{"compound": "AlN (10-10) surface, NH2:Al = 1:1 and H:N = 1:1 in the top layer, NH2 on Al and H on N", "system": "reaction N-H* + AlMe3 → N-AlMe2* + CH4 (first ligand exchange), 0.93 nm² cell", "method": "r2SCAN+rVV10", "remark": "other bonds change too", "zero-point vibrational contribution to the activation energy out of the adsorbed precursor state [eV]": -0.11, "ZPE contribution to the saddle-point energy relative to the separated reactants [eV]": -0.05, "change in the reaction energy on including ZPE, for separated reactants going to separated products [eV]": -0.01}